{"formula": "Ti6ScInN2", "sg": "P4/mmm", "xc": "r²SCAN", "volume [Å³ per atom]": 15.0}
{"formula": "In4SbAs3Ge4S4", "sg": "R3m", "xc": "GGA-PBEsol", "formation energy [eV per atom]": -0.15}
{"formula": "NaCu2AsSe4", "sg": "P-42m", "xc": "GGA-PBEsol", "formation energy [eV per atom]": -0.18}
{"formula": "PtCdIn", "sg": "P4/nmm", "xc": "HSE12+SOC", "density of states within about 0.2 eV of the Fermi level [states/eV per atom]": 0.396}
{"formula": "Mg2AgAlTe4", "sg": "I-42m", "case": "-1.5% biaxial strain in the (100) plane, other dimensions held", "xc": "HSE06", "electron effective mass [electron masses]": 0.17}
{"formula": "YCuS2", "sg": "R-3m", "xc": "r²SCAN", "calculated band gap [eV]": 2.12}
{"formula": "Co3Pt2Si5", "sg": "P4/mmm", "xc": "GGA-PBEsol", "remark": "without LO-TO splitting", "highest zone-center phonon [cm⁻¹]": 406}
{"formula": "CuGaSTe", "sg": "Cc", "xc": "EV93", "electron effective mass [electron masses]": 0.14}
{"formula": "tantalum diselenide (TaSe2)", "sg": "R3m", "case": "at 6 GPa", "xc": "r2SCAN+D3(BJ)", "density of states within about 0.2 eV of the Fermi level [states/eV per atom]": 0.728, "mean Fermi velocity [10⁵ m/s]": 3.047, "shear modulus (Hill average) [GPa]": 47.82, "Young's modulus (Hill average) [GPa]": 121.2, "elastic constant C11 [GPa]": 207.4, "elastic constant C12 [GPa]": 71.09}
{"formula": "Ba2SrAl2SnO9", "sg": "P-3m1", "case": "+2.25% biaxial strain in the (0001) plane", "xc": "r²SCAN", "volume [Å³ per atom]": 12.8}
{"formula": "Sc3CoGaAl2SnGe", "sg": "Ima2", "xc": "PET-OMat-S (machine-learned potential)", "formation energy [eV per atom]": -0.64}
{"formula": "MgK2SiTeSe3", "sg": "Cm", "case": "on the lattice of MgTl2SiTeSe3", "xc": "GGA-PBEsol", "calculated band gap [eV]": 2.15}
{"formula": "MgLaScO4", "sg": "Aem2", "case": "on the lattice of MgLaLuO4", "xc": "r²SCAN", "mean distance to the nearest neighbour [Å]": 2.029, "mean distance from the Sc site to its 4 nearest neighbours [Å]": 2.124}
{"formula": "ScVTa2O8", "sg": "P2", "xc": "GGA-PBEsol", "magnetic moment [μB per atom]": 0.17}
{"formula": "VCo", "sg": "Pm-3m", "case": "+3% uniaxial strain along [111]", "xc": "MEAM (force field)", "energy relative to the unstrained cell [meV/atom]": 6.777, "uniaxial stress, positive in tension [GPa]": 6.390}
{"formula": "ScSb2O4Cl", "sg": "P4/mmm", "case": "on the lattice of LuSb2O4Cl", "xc": "SevenNet-l3i5 (machine-learned potential)", "shear modulus (Hill average) [GPa]": 34.40, "Young's modulus (Hill average) [GPa]": 88.95, "elastic constant C11 [GPa]": 177.6, "elastic constant C12 [GPa]": 103.5, "elastic constant C13 [GPa]": 25.80, "elastic constant C33 [GPa]": 75.96}